r²SCAN run on La₃Te₄ in I-43d finished: D_calc = 6.72 g/cm³, decomposition energy ΔE_d (compound minus competing phases) = 16 meV per atom, E_coh per atom = 4.84 eV atom⁻¹, N(E_F) = 0.93 per eV per atom
r²SCAN run on NbCuSi in P4/nmm finished: D_calc = 7.33 g/cm³, decomposition energy ΔE_d (compound minus competing phases) = -31 meV per atom, E_coh per atom = 5.52 eV atom⁻¹, N(E_F) = 0.15 per eV per atom
r2SCAN+rVV10 run on alpha-rubidium azide finished: D_calc = 2.94 g/cm³, decomposition energy ΔE_d (compound minus competing phases) = -45 meV per atom, E_coh per atom = 4.04 eV atom⁻¹ [measured: density 2.79 g/cm³ (tetragonal, 298 K)]
r2SCAN+rVV10 run on Cd₄TeSeS₂ in I-4 finished: D_calc = 5.34 g/cm³, decomposition energy ΔE_d (compound minus competing phases) = 16 meV per atom, E_coh per atom = 2.77 eV atom⁻¹